Computed values

r2SCAN+rVV10 predicts that Ba₃Sn₄P₆ (space group P2₁/m, #11) has a calculated spin-orbit-corrected direct band-gap energy of 0.89 eV.
DFT (r2SCAN) gives Rb3Na2CuF9 (space group P-3m1) an EFG Vzz (Na) of -0.29 ×10²¹ V/m², an asymmetry parameter of the electric field gradient at Na of 0.00, a magnitude of e²qQ/h at the Na site of 0.728 MHz, a max. NQR freq. (Na) of 0.364 MHz, an EFG Vzz (Cu) of -0.07 ×10²¹ V/m² and an asymmetry parameter of the electric field gradient at Cu of 0.00.